| compound | space group | theory | energy above hull (E_hull) [meV/atom] | E_coh per atom [eV atom⁻¹] | crystallographic density D_x [g/cm3] | formation energy with SOC [eV atom⁻¹] |
|---|---|---|---|---|---|---|
| monoclinic La1 O3 Pt1 | C2/m | DFT-r2SCAN | 52 | 5.81 | 9.32 | -2.194 |